{"compound": "VLi2HO2", "space_group": "P-3m1, no. 164", "method": "r2SCAN meta-GGA", "volume [Å³ per atom]": 8.6}